First-principles data

PBEsol run on monoclinic Co2Pd4Ge2Si (Pm) finished: net magnetic moment μ = 0.18 μB per atom